Compound & Symmetry & Functional & Calculated VBM–CBM gap [eV] & experiment \\
\hline
Ba4Mn2TiSbO11 & I41md & r²SCAN & 0.44 & - \\
BrHNiS & Pmn21, No. 31 & HSE06 & 2.51 & - \\
AlPO4 & P21/c & HSE06 & 7.51 & AlPO4 (phase not stated): optical gap 8.1 eV \\
MgNb2RuSe6 & P-1 & r2SCAN+rVV10 & 0.17 & - \\
Fe2NiO4 & P4122, No. 91 & HSE06 & 3.03 & - \\
PdIn2SiSe6 & P-3m1 & r2SCAN+rVV10 & 0.00 & - \\
rock-salt BaS & - & r²SCAN & 2.58 & band gap 3.81 eV (NaCl type, single crystal, 2 K, indirect, X conduction band to Gamma valence band) \\
Ca2FeNbO6 & P21/c & r²SCAN & 1.71 & - \\